crystal; symmetry; case; theory; remark; result
sodium- and indium-codoped wurtzite ZnO, with 25% and 25% of cation sites occupied, respectively; -; stress-free, one quasi-random Zn24Na12In12O48 cell; r2SCAN+rVV10; not checked against measurements; longitudinal acoustic velocity along c (open circuit) 5.06 km/s
gaseous ZnMe(CH2tBu); -; name: methyl(neopentyl)zinc; binary-encounter-Bethe (BEB) theory on G0W0 levels//ωB97X-D3(BJ); not checked against measurements; "total electron impact ionisation cross-section at 70 eV 21.0 Å²; total electron impact ionisation cross-section at 100 eV 20.6 Å²; total electron impact ionisation cross-section at 200 eV 16.7 Å²; total electron impact ionisation cross-section at 500 eV 10.1 Å²; total electron impact ionisation cross-section at 1000 eV 6.28 Å²"
zinc-blende GaP; F-43m; N on P's site next to S on P's site, charge 0, spin 1/2, about Cs symmetry, nucleus: Ga with 1 N at 2.05 Å, 2 P at 2.43 to 2.44 Å and 1 S at 2.59 Å, with the most spin; HSE06; this charge is never the stable one; "spin density integrated over the atom's Voronoi cell 0.208 electrons; atomic s spin population ρs (PAW sphere) 0.133 electrons; spin-up minus spin-down p occupation in the atom's PAW sphere 0.037 electrons; d-orbital spin population in the atom's PAW sphere 0.010 electrons"
clean amorphous HfO2 after replacing O with 2 F at 7.5 nm⁻²; -; recoil ejection of HfF from the surface, kick along the outward normal to the group HfF as a whole, which has 6 Hf-F bonds to the surface and whose Hf lies 1.82 Å below the highest atom, 1.19 nm² cell at 0 K, one trajectory after a recoil of 8.571 eV, the departing fragment being the kicked atoms with any ligands that hung on them, less any that have broken away; r2SCAN molecular dynamics; "may be off, as the trajectory didn't conserve energy well; a learned potential made the glass"; "normal-component kinetic energy of the leaving fragment at 20.04 fs 7.02 eV; normal-component kinetic energy of the leaving fragment at 41.04 fs 4.17 eV; normal-component kinetic energy of the leaving fragment at 69.59 fs 1.67 eV; normal-component kinetic energy of the leaving fragment at 119.34 fs 0.85 eV; normal-component kinetic energy of the leaving fragment at 179.34 fs 0.73 eV; normal-component kinetic energy of the leaving fragment at 248.34 fs 0.35 eV"
As2Se3 glass; -; reaction As-Se + NH3 → As-NH2 + H-Se of one molecule with one As-Se bond, at one 2.5 Å bond picked as typical, with the attacked As bonded to 3 Se, and the leaving Se to 2 As at an angle of 88° to the bond; PBE0-D3(BJ) on r2SCAN+rVV10 geometries; "not checked against measurements; a learned potential made the glass"; pre-reaction complex (PRC) formation energy from the free gas molecule and the empty glass host -0.08 eV
heavily tellurium-doped β-Ga2O3 (C2/m) with dopants occupying 4.17% of the gallium sites (1.6×10²¹ atoms/cm³); -; periodic array of neutral dopants, site beside 6 O, at the undoped r2SCAN lattice, site symmetry m, no spin-orbit coupling; LAK on r2SCAN geometries; "not checked against measurements; another form is close in energy, and other methods may prefer it"; "magnetic moment per dopant atom 1 μ_B; Te local moment 0.50 μ_B; contribution of Te's neighbours to the magnetic moment 0.27 μ_B"
HF2⁻ attack on an In(OH)F(H2O)-NHIn(OH)2(H2O) cluster representing InN with In–N bond rupture in aqueous medium; -; 3 further explicit waters, etchant at 1 mol/L, a path on which the metal first binds the new group; ωB97M-V/SMD//B3LYP-D4; "this method missed its lab check; includes the metal's uptake of water; the metal may hold too few waters; forms with a further bridge, which can be much lower, were left out"; Gibbs energy ΔG of the post-reactive complex relative to the reactants at infinite separation (25 °C) -69.7 kJ/mol
adsorbate-free Si(001)-(2x1); -; band of the antisymmetric Si-C stretch of C bonded to B and three Si (one mode per cell) at the reacting site after the step BH3(g) → BH2* + H* (at the two atoms of one dimer (bare Si and bare C)), 2.4 nm² cell; r2SCAN+rVV10; "the product may have lower forms; less sure, as it couples to atoms that were held"; "harmonic frequency 513 cm⁻¹; harmonic vibrational frequency upon H-to-D isotopic substitution 485 cm⁻¹"
Si_N-doped cubic BN (F-43m) at 6.25% N-site occupancy (5.3×10^21 cm^-3); -; periodic array of neutral dopants, at the undoped r2SCAN lattice, site symmetry -43m, no spin-orbit coupling; HSE06 on r2SCAN geometries; "not checked against measurements; another form is close in energy, and other methods may prefer it; its carriers are neither clearly free nor bound; the valence band edge is ill-defined"; "theoretical ε̄_p(maj) − EV of the in-gap Si p level, majority spin 1.19 eV; theoretical bottom of the Si p in-gap level in the majority-spin channel, referenced to the valence band maximum 1.02 eV; theoretical highest energy of the majority-spin Si p-like gap state above the top of the valence band 1.28 eV; occupancy of the majority-spin Si p level in the band gap 100 %; localisation on Si of the majority-spin Si p defect level in the gap 28 %"
ordered Ga0.875Al0.125As; #216; Rh_Ga defect, an ordered alloy, on the 4a site with 4 As neighbours at a mean 2.46 Å; DD-RSH-CAM; a charge may not be stable; luminescence band width at 300 K for capture of an electron by the defect with charge 0 0.21 eV
Si3Ge (space group P-4m2) in which B replaces 0.521% of the Si atoms (1.9×10²⁰ cm⁻³); -; ordered alloy, periodic array of neutral dopants, site beside 4 Si, at the undoped r2SCAN lattice, site symmetry -42m, no spin-orbit coupling; TASK on r2SCAN geometries; "the same calculation in HSE06 missed its lab check; another form is close in energy, and other methods may prefer it"; "theoretical shift in band-gap energy when the undoped host is given as many holes, balanced by a uniform negative background charge 0.004 eV; hole optical mass in the jellium-doped pure host at equal carrier density 0.287 mₑ; bare plasma frequency ωp of the pristine host at equal hole density in a uniform neutralising background 0.952 eV"
gaseous Zn(OAc)2; -; name: bis(acetato)zinc; binary-encounter-Bethe (BEB) theory on G0W0 levels//ωB97X-D3(BJ); not checked against measurements; "total electron impact ionisation cross-section at 100 eV 17.6 Å²; total electron impact ionisation cross-section at 200 eV 15.4 Å²; total electron impact ionisation cross-section at 500 eV 9.97 Å²; total electron impact ionisation cross-section at 1000 eV 6.32 Å²"